the magnesium zinc oxide Mg4Zn3O7 [C2/m, No. 12] (ordered C2/m structure with 48% unlike-atom pairs) was studied in PBE+D3 (remark: doubtful: it includes the strain energy of another functional's geometry), where its heat of formation equals -2.14 eV per atom.

Within MACE-MPA-0 (machine-learned potential), HfV2C2Si [P3m1, No. 156] is found to have a heat of formation of -0.47 eV per atom.

the cesium potassium molybdenum fluoride CsKMoF6 [F-43m, No. 216] was studied in DFT (LDA), where its heat of formation equals -2.84 eV per atom.

ordered Ge0.5Si0.5O2 [I41md, No. 109] was studied in SevenNet-0 (machine-learned potential), where its heat of formation equals -2.12 eV per atom.

Within DFT (r2SCAN), the magnesium aluminum niobium oxide Mg4AlNbO8 [I-4, No. 82] (remark: doubtful: it includes the strain energy of another functional's geometry) is found to have a heat of formation of -2.97 eV per atom.

Within SevenNet-l3i5 (machine-learned potential), SrPbZrTiO6 [Pm, No. 6] is found to have a heat of formation of -2.77 eV per atom.

Within SCAN, cubic perovskite magnesium metastannate is found to have a heat of formation of -1.68 eV per atom.

Within PET-MAD-S 1.6 (machine-learned potential), InGaS3 [Cm] (remark: doubtful: it relaxed to a cell whose proportions differ from the given one's by over 8%) is found to have a heat of formation of -0.73 eV per atom.